orthorhombic Mg5In2 (Ibam, No. 72) | r2SCAN meta-GGA | r2SCAN electron-phonon resistivity at 300 K in the lowest-resistivity direction 14.02 micro-ohm cm | resistivity anisotropy ρ_max/ρ_min (r2SCAN) 1.19 | electrical resistivity due to phonon scattering at 77 K, calculated with Ziman's formula and the r2SCAN functional 2.80 micro-ohm cm | phonon-limited (1/ρ)(dρ/dT) at T = 300 K from r2SCAN 0.355 % per K | Drude relaxation time at 300 K (r2SCAN) 11.4 fs | r2SCAN plasma frequency 5.27 eV
PrCdPO (R-3m) | r2SCAN+rVV10 | mass density 6.30 g/cc | E_hull (compound itself excluded from the hull) -10 meV atom⁻¹
orthorhombic K2TbCl5 (Pnma, No. 62) | r2SCAN meta-GGA | V/N 26.9 A^3/atom
orthorhombic GeSe2 (Fdd2, No. 43) | Boltzmann equation in r2SCAN | coherence fraction κC/(κP + κC) at 300 K from r2SCAN BTE calculations 33.00 % | anisotropy factor κ_lat(max)/κ_lat(min) at T = 300 K from the BTE with the r2SCAN meta-GGA 2.27 | 300 K lattice thermal conductivity (LTC) in the lowest-κ direction from r2SCAN Boltzmann transport calculations 0.25 W/(m K) | mean phonon Γ/ω (r2SCAN, 300 K) 4.6 % | κl,avg at T = 300 K (r²SCAN) 0.42 W/(m K)